Calculated properties

[r²SCAN ΔSCF on r²SCAN+rVV10 geometries] α-cristobalite SiO2(101) surface with 4.9 single silanol groups per nm², O atom (in C13H17HfO4; bonded to 2 O) of the adsorbed product of the step O-Hf(MeCp)2(OMe)* + O3 → O-Hf(MeCp)(OMe)(MeCpO3)* (earlier: Hf(MeCp)2Me(OMe) binds at O-H and loses Me as CH4), adsorbed at an areal density of 0.61/nm² (remark: not checked against measurements; the product may have lower forms): initial-state part of the O 1s shift (relative to O bonded to 2 O in gaseous O3) = -4.67 eV
[r²SCAN ΔSCF on r²SCAN+rVV10 geometries] bare TiN(100), O atom (bonded to C and Al, and to Ti of the surface) of intact adsorbed AlMe2(OiPr), coverage 0.86 per nm² (remark: not checked against measurements): initial-state part of the O 1s shift (relative to O bonded to C and Al in gaseous AlMe2(OiPr), after adding the adsorbate-free surface's work function) = 0.35 eV
[r²SCAN ΔSCF on r²SCAN+rVV10 geometries] p(2×2) asymmetric-dimer reconstruction of clean Si(100), O atom (bonded to C; 4.1 Å above the adsorbate-free surface's top heavy atom) of intact adsorbed Mo(CO)6, adsorbed at an areal density of 0.85/nm² (remark: not checked against measurements; at best metastable, as a reacted form is lower): initial-state part of the O 1s shift (relative to O bonded to C in gaseous hexacarbonylmolybdenum) = 0.66 eV